DFT results

crystal  case  method  remark  result
surface reaction SiH₃Cl(a) → SiH₃(a) + Cl(a) on the Si termination of tetragonal MoSi₂(112) in the presence of 8.1 preadsorbed Cl atoms per nm²  1.24 nm² cell  harmonic transition-state theory on optB88-vdW//rev-vdW-DF2  the same calculation in rev-vdW-DF2 missed its lab check on clean surfaces' barriers; the surface itself rearranges; the layer has a lower arrangement that the search missed; may include a further rebuilding of the surface  log10 of the forward rate constant in s⁻¹ at 200 °C -14.9; log10 of the forward rate constant in s⁻¹ at 300 °C -10.3; log10 of the forward rate constant in s⁻¹ at 400 °C -7.0
dissociation of adsorbed Ni(CH₂CHCH₂)₂ into Ni(CH₂CHCH₂)(CH₂CHCH)* and H* on Al-terminated Ni₂Al₃(10-11)  -  harmonic transition-state theory on r2SCAN+rVV10//rev-vdW-DF2  the same calculation in rev-vdW-DF2 missed its lab check on barriers  log10 of the forward rate constant in s⁻¹ at 200 °C 5.7; log10 of the forward rate constant in s⁻¹ at 300 °C 6.9; log10 of the forward rate constant in s⁻¹ at 400 °C 7.8; log10 of the reverse rate constant in s⁻¹ at 300 °C, per site at unit coverages 0.0; log10 of the reactive uptake coefficient per gas-surface collision at T = 300 °C 0.0